Calculated properties

r2SCAN predicts that C solute atom at the [1-10]-axis Σ11 symmetric tilt CSL boundary on the (113) plane of fcc Au (most stable interstitial segregation site, A = 0.71 nm² per solute atom) (remark: this method missed its lab check) has an impurity segregation energy, bulk Au interstitial site as zero (negative = exothermic segregation) of -0.55 eV.